amorphous InGaZnO<sub>4</sub>, O atom (bonded to 2 In and 2 Zn; 2.60 Å from the defect) at an O vacancy holding one H (charge -1; as H on metal; the missing O was bonded to 3 In and 1 Zn; nearest metals Zn at 1.6 Å, In at 2.0 Å, In at 2.3 Å, In at 2.5 Å and Ga at 3.6 Å) by DFT (r2SCAN) (remark: such values missed their lab check; a learned potential made the glass; metals trap two of the electrons, and in HSE06 such forms are almost never as stable as charge +1) => C_Q(¹⁷O) -2.20 MHz, electric-field-gradient (EFG) asymmetry η 0.82